MgInGaO4 [#160], gap: HSE06, wavelength: 589, thickness: 500 by an independent-particle absorption spectrum (r²SCAN, shifted to HSE06's gap) => computed absorption onset offset E_onset − Eg 0.19 eV, real refractive index (589 nm) 1.89, refractive-index anisotropy at 589 nm 0.027
Li2CaO2 [#164], gap: HSE06, wavelength: 589, thickness: 500 by an independent-particle absorption spectrum (r²SCAN, shifted to HSE06's gap) => computed absorption onset offset E_onset − Eg 0.28 eV, real refractive index (589 nm) 1.76, refractive-index anisotropy at 589 nm 0.004
MgAl2O4 spinel [#227], gap: HSE06, wavelength: 589, thickness: 500 by an independent-particle absorption spectrum (r²SCAN, shifted to HSE06's gap) => computed absorption onset offset E_onset − Eg 0.01 eV, real refractive index (589 nm) 1.68, refractive-index anisotropy at 589 nm 0.000 [measured: refractive index 1.719 (spinel, at 589 nm, artificial)]